F6NiSr2 [P-3m1, trigonal]
functional: HSE06 hybrid DFT
formation energy: -3.5 eV per atom

AlAsIn3N2P [P1, triclinic]
functional: PET-OMat-S (machine-learned potential)
formation energy: -0.1 eV per atom

BaBiPt [P63/mmc, hexagonal]
functional: PET-MAD-S 1.6 (machine-learned potential)
formation energy: -0.9 eV per atom

GePtS [Pca21, orthorhombic]
functional: r2SCAN meta-GGA
formation energy: -0.7 eV per atom

GaInMg4Rh6 [I4/mmm, tetragonal]
functional: r2SCAN meta-GGA
formation energy: -0.6 eV per atom

Ge4Ni6Ti [P-6m2, hexagonal]
functional: r2SCAN-L
remark: doubtful: it includes the strain energy of another functional's geometry
formation energy: -0.3 eV per atom

GaAl3As3Bi [R3m]
functional: HSE06 hybrid DFT
formation energy: -0.4 eV per atom

Ga6AsP4Sb [P1]
functional: MACE-MPA-0 (machine-learned potential)
formation energy: -0.2 eV per atom

Mg2Cd3S3Se2 [Imm2]
functional: SG4
remark: doubtful: it includes the strain energy of another functional's geometry
formation energy: -0.8 eV per atom

AlBFe6Ga [P-6, hexagonal]
functional: MS-B86bl
remark: doubtful: it includes the strain energy of another functional's geometry
formation energy: -0.2 eV per atom

CTi3 [Immm, orthorhombic]
functional: MS0
remark: doubtful: it includes the strain energy of another functional's geometry
formation energy: -0.4 eV per atom

Ge2SiTi3Zr3 [P-62m, hexagonal]
functional: HSE06 hybrid DFT
remark: doubtful: it includes the strain energy of another functional's geometry
formation energy: -0.9 eV per atom

CHfN2Ti2 [P-3m1, trigonal]
functional: optB88-vdW
remark: doubtful: it includes the strain energy of another functional's geometry
formation energy: -1.8 eV per atom

TaNb3As2P2 [C2]
functional: SevenNet-l3i5 (machine-learned potential)
formation energy: -0.8 eV per atom

Pt4S3Se5 [Pm]
functional: r2SCAN meta-GGA
remark: doubtful: it includes the strain energy of another functional's geometry
formation energy: -0.4 eV per atom

AsSU [P4/nmm, tetragonal]
functional: TM
remark: doubtful: it includes the strain energy of another functional's geometry
formation energy: -1.2 eV per atom

ordered SiSe0.5S0.5 [P1, triclinic]
functional: r2SCAN meta-GGA
remark: doubtful: it includes the strain energy of another functional's geometry
formation energy: -0.4 eV per atom

AlY3 [Pm-3m, cubic]
functional: HSE06 hybrid DFT
remark: doubtful: it includes the strain energy of another functional's geometry
formation energy: -0.2 eV per atom

Pt3SSe2Te3 [Cm, monoclinic]
functional: r2SCAN+rVV10
formation energy: -0.4 eV per atom

Ni4Bi2Sb2AsP3 [P1]
functional: MS-PBEl
remark: doubtful: it includes the strain energy of another functional's geometry
formation energy: -0.1 eV per atom

AlGa3Mg2O8 [R-3m, rhombohedral]
functional: RPA@r2SCAN
formation energy: -2.7 eV per atom

INU [P4/nmm, tetragonal], ultrathin sheet, 1-layer slab
functional: rVV10
formation energy: -1.6 eV per atom

Ba2Pd4As2BiSb [Cmcm]
functional: GGA-PBEsol
remark: doubtful: it relaxed to a cell whose proportions differ from the given one's by over 8%
formation energy: -0.8 eV per atom

VFeSb [P63/mmc]
functional: r2SCAN meta-GGA
formation energy: 0.2 eV per atom